Simulation summary

Formula, Symmetry, System, Method, Remark, Result
SrIn5, Cmmm, -, WC, -, D(E) averaged from about 0.2 eV below to about 0.2 eV above EF 0.394 states/eV per atom
MnAgAl₂ (110), P4/mmm, 3.9 Å thick layer, DFT-PBEsol, doubtful, D(E) averaged from about 0.2 eV below to about 0.2 eV above EF 0.578 states/eV per atom
Ba₂N₂At, C2/c, -, DFT-PBEsol, -, "D(E) averaged from about 0.2 eV below to about 0.2 eV above EF 0.459 states/eV per atom; modulus of rigidity (Hill average) 19.36 GPa; VRH Young's modulus 49.26 GPa; Poisson's ratio (Hill) 0.272; speed of sound (longitudinal, polycrystalline) 3.122 km s⁻¹; polycrystalline transverse sound velocity 1.747 km s⁻¹"
Ir₃PtAl₄ (110), P4/mmm, 10.3 Å thick layer, DFT-PBEsol, -, D(E) averaged from about 0.2 eV below to about 0.2 eV above EF 0.457 states/eV per atom
YAu₂Ga₂, P4/nmm, -, DFT (r2SCAN), -, D(E) averaged from about 0.2 eV below to about 0.2 eV above EF 0.433 states/eV per atom
MgTi₂C (11-20), R3m, 6.1 Å thick layer, DFT (r2SCAN), -, D(E) averaged from about 0.2 eV below to about 0.2 eV above EF 0.766 states/eV per atom
Zr₈Sn, -, "(110) film, parent-cubic {100} orientation, thickness of about 14 Å, with replacement of the outermost zirconium by hafnium", HSEsol, -, D(E) averaged from about 0.2 eV below to about 0.2 eV above EF 1.272 states/eV per atom
CaYIr₂Ga (100), Imm2, 10.1 Å thick layer, r²SCAN+D3(BJ), -, D(E) averaged from about 0.2 eV below to about 0.2 eV above EF 0.447 states/eV per atom
W3GeSi5, I4mm, -, r²SCAN+SOC, -, D(E) averaged from about 0.2 eV below to about 0.2 eV above EF 0.080 states/eV per atom
TaSiC₂, Cm, -, HSEsol, -, D(E) averaged from about 0.2 eV below to about 0.2 eV above EF 0.263 states/eV per atom
Sc₄FeBi (010), C2/c, 12.4 Å thick layer, TASK, -, D(E) averaged from about 0.2 eV below to about 0.2 eV above EF 0.635 states/eV per atom
Ti3CrRu4, P4/mmm, "(110) surface, 10.7 Å film", DFT (r2SCAN), -, D(E) averaged from about 0.2 eV below to about 0.2 eV above EF 0.759 states/eV per atom; spin polarisation in the vicinity of the Fermi level 20.99 %; largest atomic spin magnetic moment 3.248 μ_B
YHfP₂ (11-20), R-3m, 5.7 Å thick layer, HISS+SOC, -, D(E) averaged from about 0.2 eV below to about 0.2 eV above EF 0.242 states/eV per atom
Ru₂Co₂NiAl₅, Amm2, -, DFT (r2SCAN), -, D(E) averaged from about 0.2 eV below to about 0.2 eV above EF 0.259 states/eV per atom; spin polarisation in the vicinity of the Fermi level 9.49 %; largest atomic spin magnetic moment 0.434 μ_B
Zr₂Zn₂GaAl (11-20), P-6m2, 6.4 Å thick layer, DFT-PBEsol, -, D(E) averaged from about 0.2 eV below to about 0.2 eV above EF 0.906 states/eV per atom
Ni₂AlP (010), P2₁/c, 13.6 Å thick layer, DFT (r2SCAN), -, D(E) averaged from about 0.2 eV below to about 0.2 eV above EF 0.389 states/eV per atom